DFT results

NiAs-type FeS [P63/mmc], on the lattice of FeSe | PET-OMat-S (machine-learned potential) (remark: without LO-TO splitting) | ω$_{max}$(Γ): 225 cm-1